Computed values

α-GeSe (Pnma), temperature: 600, bands: hse06, carriers: holes, doping: 19 | perturbation theory (r2SCAN) | electronic permittivity, as AMSET was given it: 12.7